Computed values

Calculations on the (110) surface of CaLaYAg (P4mm) (5.1 Å film) with optB88-vdW yield a density of states within about 0.2 eV of the Fermi level of 1.155 states/eV per atom. With WC, we obtain for the (11-20) facet of CuNiSr2 (R3m, No. 160) (thickness t = 8.3 Å) a work function of 1.8 eV. With PBEsol, we obtain for GaCsCl3 (P-1, No. 2) a lattice constant a of 6.184 Å, a lattice constant b of 7.115 Å, a lattice constant c of 8.333 Å, a density of 3.019 g/cm³, a mean distance to the nearest neighbour of 2.488 Å and a shortest distance between two atoms of 2.241 Å. With HSE06, we obtain for the point defect Va_{Na}^0 in NiNa2KO2 (I4/mmm, No. 139) (supercell size: 30 atoms) a density of states within about 0.4 eV of the Fermi level of 0.033 states/eV per atom, a spin polarisation near the Fermi level of -99.28 %, a net spin moment of the cell of 6 μB and a largest spin moment on one atom of 1.457 μB.